- BK2NaP2 in Immm: r2SCAN meta-GGA pressure derivative of the average refractive index (dn/dP) 14.34 10⁻³ per GPa, maximum stress-optic coefficient 77.53 per TPa, max. AOFM for longitudinal acoustic waves 23.4 10⁻¹⁵ s³/kg
- Ag4BrCuI4 in I-4: r²SCAN+rVV10 pressure derivative of the average refractive index (dn/dP) 18.97 10⁻³ per GPa, maximum stress-optic coefficient 166.1 per TPa, max. AOFM for longitudinal acoustic waves 49.33 10⁻¹⁵ s³/kg, maximum n⁷p²/(ρv) for Brillouin scattering 849.5 10⁻⁹ m² s/kg
- GeSe4SrZn in I222: r2SCAN meta-GGA pressure derivative of the average refractive index (dn/dP) 37.00 10⁻³ per GPa, maximum stress-optic coefficient 23.95 per TPa, max. AOFM for longitudinal acoustic waves 65.9 10⁻¹⁵ s³/kg, maximum n⁷p²/(ρv) for Brillouin scattering 1596.6 10⁻⁹ m² s/kg
- SSeSi in I212121: r²SCAN+rVV10 pressure derivative of the average refractive index (dn/dP) 38.50 10⁻³ per GPa, maximum stress-optic coefficient 54.46 per TPa, max. AOFM for longitudinal acoustic waves 39.7 10⁻¹⁵ s³/kg, maximum n⁷p²/(ρv) for Brillouin scattering 1503.3 10⁻⁹ m² s/kg
- LiCuI2 in I-42d: r2SCAN meta-GGA pressure derivative of the average refractive index (dn/dP) 22.94 10⁻³ per GPa, maximum stress-optic coefficient 42 per TPa, max. AOFM for longitudinal acoustic waves 25.78 10⁻¹⁵ s³/kg
- P2Ra2Se6 in P21/c: r²SCAN+rVV10 pressure derivative of the average refractive index (dn/dP) 58.86 10⁻³ per GPa, maximum stress-optic coefficient 37.74 per TPa, max. AOFM for longitudinal acoustic waves 160 10⁻¹⁵ s³/kg, maximum n⁷p²/(ρv) for Brillouin scattering 1774.6 10⁻⁹ m² s/kg
- Cd(OH)F in Pmn21: r2SCAN meta-GGA pressure derivative of the average refractive index (dn/dP) 1.36 10⁻³ per GPa, maximum stress-optic coefficient 8.2 per TPa, max. AOFM for longitudinal acoustic waves 0.61 10⁻¹⁵ s³/kg
- CsAu3S2 in P-3m1: r²SCAN+rVV10 pressure derivative of the average refractive index (dn/dP) 95.66 10⁻³ per GPa, maximum stress-optic coefficient 121.9 per TPa, max. AOFM for longitudinal acoustic waves 626.9 10⁻¹⁵ s³/kg, maximum n⁷p²/(ρv) for Brillouin scattering 2347.4 10⁻⁹ m² s/kg
- Rb2Se3 in Cmc21: r²SCAN+rVV10 pressure derivative of the average refractive index (dn/dP) 106.59 10⁻³ per GPa, maximum stress-optic coefficient 103.7 per TPa, max. AOFM for longitudinal acoustic waves 483.5 10⁻¹⁵ s³/kg, maximum n⁷p²/(ρv) for Brillouin scattering 5687.3 10⁻⁹ m² s/kg
- Cl6SeTl2 in Fm-3m: r²SCAN+rVV10 pressure derivative of the average refractive index (dn/dP) 53.45 10⁻³ per GPa, maximum stress-optic coefficient 33.23 per TPa, max. AOFM for longitudinal acoustic waves 112.4 10⁻¹⁵ s³/kg, maximum n⁷p²/(ρv) for Brillouin scattering 1021.3 10⁻⁹ m² s/kg
- sulvanite-type Cu3Se4Ta: r²SCAN+rVV10 pressure derivative of the average refractive index (dn/dP) 36.52 10⁻³ per GPa, maximum stress-optic coefficient 19.04 per TPa, max. AOFM for longitudinal acoustic waves 54.8 10⁻¹⁵ s³/kg, maximum n⁷p²/(ρv) for Brillouin scattering 1562 10⁻⁹ m² s/kg
- In2MgTe4 in I-4: r²SCAN+rVV10 pressure derivative of the average refractive index (dn/dP) 45.47 10⁻³ per GPa, maximum stress-optic coefficient 25.7 per TPa, max. AOFM for longitudinal acoustic waves 123.48 10⁻¹⁵ s³/kg, maximum n⁷p²/(ρv) for Brillouin scattering 2328.8 10⁻⁹ m² s/kg